DFT results

With Boltzmann equation in r2SCAN, we obtain for MgHg4Te5 [I-4m2] (temperature: 100) a mean width of the phonons, as a share of their frequency, at 100 K by the Boltzmann equation in r2SCAN of 1.52 % and a share of the lattice thermal conductivity that is tunnelling between modes at 100 K by the Boltzmann equation in r2SCAN of 1.63 %.